* TaW₃S₇Te (space group P1, No. 1): HSE06+D3(BJ) (remark: doubtful) electronic DOS in a window of about ±0.4 eV centered on the Fermi energy 0.194 states/eV per atom
* Sc₂AsSe (space group P4/mmm, No. 123), neutral Se vacancy, cell size N_atoms = 32: r2SCAN meta-GGA electronic DOS in a window of about ±0.4 eV centered on the Fermi energy 0.411 states/eV per atom
* Nb₂CuC MAX phase: r2SCAN+D3(BJ)-ATM electronic DOS in a window of about ±0.4 eV centered on the Fermi energy 0.621 states/eV per atom
* MgAu5As (space group P4/mmm): HISS electronic DOS in a window of about ±0.4 eV centered on the Fermi energy 0.316 states/eV per atom
* NbPd6Cu (space group P4/mmm), neutral Cu-on-Nb antisite, 32-atom cell: N12 electronic DOS in a window of about ±0.4 eV centered on the Fermi energy 0.883 states/eV per atom
* RhPd₃Ge₄ (space group Pm, No. 6), neutral Pd self-interstitial, cell size N_atoms = 32: r2SCAN+SOC electronic DOS in a window of about ±0.4 eV centered on the Fermi energy 0.261 states/eV per atom
* SnSi5C2Ge4 (space group P3m1): HSE06 hybrid DFT electronic DOS in a window of about ±0.4 eV centered on the Fermi energy 0.040 states/eV per atom
* Mo₂Si (space group I4/mcm, No. 140), substitutional Ta on the Mo site, 1 of 16 replaced: HSE06 hybrid DFT electronic DOS in a window of about ±0.4 eV centered on the Fermi energy 0.529 states/eV per atom